Formula & Space group & Case & Functional & Remark & Result \\
\hline
ZrHfSe$_4$ & - & two-dimensional crystal, in-plane ε$_{xx}$ = ε$_{yy}$ = +2% & HSE06@PBE & - & electron affinity 4.64 eV \\
rhombohedral ScTlZnO$_4$ & R3m, No. 160 & - & DFT-PBE & without LO-TO splitting & highest Γ-point phonon frequency 549 cm^-1 \\
monoclinic SnSiO$_4$ & Pc, No. 7 & (001) biaxial strain, ε = +4.5% & DFT-r2SCAN & - & harmonic average of the effective mass of holes over crystal directions 5.303 m_0; E$_{strained}$ − E$_{unstrained}$ 5.448 meV atom⁻¹; mean biaxial stress (tension positive) 1.398 GPa \\
trigonal Zn$_2$PI & P3m1, No. 156 & - & DFT-PBEsol & doubtful & static ε$_r$ 11.4 \\
hexagonal GaBN$_2$ & P$\bar{6}$m2, No. 187 & - & r2SCAN+rVV10 & - & computed band gap 1.74 eV \\
monoclinic PdCoGe$_2$ & P2$_1$, No. 4 & - & DFT-PBEsol & - & minimum first-shell distance around Pd 2.477 Å; longest Pd–neighbour distance in the first coordination sphere 3.010 Å \\
rhombohedral CdSnTe$_2$ & R$\bar{3}$m, No. 166 & - & DFT-PBE & - & DOS near E$_F$ (about ±0.2 eV) 0.265 states/eV per atom; average v$_F$ 6.143 10⁵ m/s \\
cubic HfSrO$_3$ & Pm$\bar{3}$m, No. 221 & - & DFT-PBEsol & - & electron band mass 0.46 m_0 \\
orthorhombic SnPbSTe & Pmmn, No. 59 & - & DFT-PBE & - & longest S–neighbour distance in the first coordination sphere 3.127 Å \\
monoclinic ZnMg$_3$O$_4$ & Cm, No. 8 & - & DFT-PBE & - & computed band gap 2.52 eV \\
FePt & Imm2 & +1.8% shear strain between [100] and [010] & MACE-MPA-0 (machine-learned potential) & - & E$_{strained}$ − E$_{unstrained}$ 1.782 meV atom⁻¹; σ$_{shear}$ 2.248 GPa \\
trigonal Al$_3$FePt$_4$ & P3m1, No. 156 & - & DFT-PBEsol & - & mean atomic volume 14.3 Å³ per atom \\